Formula  Case  Theory  Remark  net Bader charge on the Zr atom [e]  sum of the Bader charges of the ligands [e]  Outward atomic displacement of Zr [Å]  Shortest Zr–surface bond length [Å]  Number of bonds still linking the Zr atom to the surface
bare m-ZrO₂(1̄11) surface  top Zr atom (originally bonded to 6 O) carrying 4 CH3COO (the surface has 4 H on its O atoms), 1.33 nm² supercell  r²SCAN+rVV10  a state may be metastable  2.75  -2.97  0.25  2.12  5
β-ZrF4(100)  top Zr atom (originally bonded to 6 F) carrying 1 acac (the surface has 1 F fewer), 1.54 nm² cell  r²SCAN+rVV10  -  2.85  -0.49  0.03  2.07  5